NiInTeO6 (P42nm), 300 K
functional: r²SCAN+U
frequency below which heat is carried in 100 nm grains (50%): 96 cm-1
frequency below which heat is carried in 100 nm grains (90%): 231 cm-1